r2SCAN meta-GGA predicts that a neutral missing Si atom in SrMgPt<sub>2</sub>Si<sub>2</sub> [P-3m1, No. 164] (54-atom simulation cell) has a mean outward NN displacement Δr around the defect of 0.033 angstrom and a maximum atomic displacement in the host lattice of 0.208 angstrom.
DFT (PBEsol) gives C substituting for B in Nb2RuB2 [P4/mnc] (1 in 16) a density of electronic states g(E) within roughly 0.4 eV on either side of the Fermi level of 0.572 states/eV per atom.